DFT results

AlEt3 adsorbed on bare Ru(0001), intact molecule, surface coverage 0.99 nm^-2 by r2SCAN+rVV10 (remark: partly dissociated, with a bond stretched by over 18%) -> shortest Al_ads–Ru_surf bond distance 2.52 Å, shortest C_ads–Ru_surf bond distance 2.24 Å, shortest H_ads–Ru_surf bond distance 2.04 Å, largest adsorption-induced change in Al-C bond length 0.379 Å, largest adsorption-induced change in C-H bond length 0.028 Å, maximum change in C–C bond length upon adsorption -0.013 Å
gaseous GaI, name: gallium monoiodide by PBE0-D3(BJ)//ωB97X-D3(BJ) (remark: not checked against measurements) -> adiabatic electron affinity 0.56 eV
m-HfO2, F in an interstitial position, total magnetic moment 2 μB for q = +1 and 1 μB for q = 0, metastable configuration at q = +1 by HSE06 (remark: the same atoms are lower as another defect; such energies were too low in their lab check) -> vertical emission energy for radiative capture of an electron by the defect in charge state +1 4.16 eV
gas-phase dissociative electron attachment e⁻ + nPrOH → C2H5⁻ + CH2OH, parent molecule: 1-propanol by B2GP-PLYP-D3(BJ)//ωB97X-D3(BJ) (remark: not checked against measurements) -> 0 K thermochemical threshold energy 3.86 eV